La6PtSe5 in C2/m, neutral O interstitial, 36-atom cell, from the pure elements by PBEsol -> formation energy -4.0 eV